crystal	symmetry	case	functional	remark	average outward displacement of the defect's nearest neighbors [Å]	maximum change in position of a host atom [Å]
monoclinic Ta$_2$W$_2$MoRu$_5$	P2/m	neutral vacant Ru site (VRu) (next to 2 Mo, 5 Ru, 2 Ta and 4 W), 30-atom cell	DFT-r2SCAN	-	-0.053	0.140
RbK2H2F	I4/mmm	neutral H vacancy, 30-atom cell	DFT-r2SCAN	-	0.081	0.090
orthorhombic ordered In$_{0.5}$Al$_{0.5}$P$_{0.25}$As$_{0.75}$	Amm2	neutral Al on the P site (AlP), 32-atom cell	DFT-r2SCAN	-	0.121	0.206
monoclinic LuScTa$_2$O$_8$	C2	neutral vacant Ta site (VTa) (site 1 of 2), 24-atom cell	DFT-r2SCAN	-	0.315	0.371
orthorhombic CdVO$_3$	Pnma	neutral vacant O site (Va$_\text{O}$) (1-fold site), 40-atom cell	DFT-HSE06	-	0.179	0.507
Zr5Pb3	P63/mcm	neutral Pb vacancy, 32-atom cell	DFT-r2SCAN	-	-0.042	0.491
ScSe	P63/mmc	neutral Se vacancy (site 1 of 2), 32-atom cell	DFT-r2SCAN	-	-0.057	0.078
CrRu5Si4	P4/mmm	neutral Cr vacancy, 40-atom cell	DFT-r2SCAN	not the ground state	-0.032	0.145
hexagonal RbLuO$_2$	P6$_3$/mmc	neutral vacant Rb site (VRb), 32-atom cell	DFT-r2SCAN	-	0.085	0.088
monoclinic ordered Sn$_{0.1875}$Si$_{0.8125}$	Cm	neutral vacant Sn site (VSn) (site 1 of 3), 48-atom cell	DFT-PBEsol	-	-0.663	0.783
orthorhombic TiTa$_2$NbCo$_8$	Pmm2	neutral Ti on the Co site (TiCo) (site 4 of 4), 24-atom cell	DFT-r2SCAN	doubtful	0.030	0.076
trigonal W$_3$VS$_5$Se$_3$	P3m1	neutral vacant Se site (Va$_\text{Se}$) (site 1 of 3), 36-atom cell	rVV10	-	0.279	1.809